Simulation summary

* TaCoIrAl (F-43m): r2SCAN closest Co–Al contact distance 2.65 Å, closest Ta–Co contact distance 2.65 Å, closest Ta–Ir contact distance 2.65 Å
* PuCl₆ (R-3, No. 148): r2SCAN+rVV10 absolute difference between majority- and minority-spin VBM energies 0.49 eV, width of the fully spin-polarized energy window above the CBM 0.95 eV